Simulation summary

Calculations on germanium substituting for silicon next to beryllium substituting for silicon in 4H-SiC (4H polytype, charge -1, spin 1/2, on the hexagonal site of Si and the hexagonal site of Si, about C1 symmetry, nucleus: C with 3 Si at 1.85 to 1.86 Å, with the most spin) with PBEsol on HSE06 geometries yield an isotropic HFCC for ¹³C of 48.4 MHz, a ¹³C anisotropic hyperfine parameter b (A∥ = a + 2b) of 38.1 MHz and a net spin within the atom's Voronoi cell of 0.412 electrons.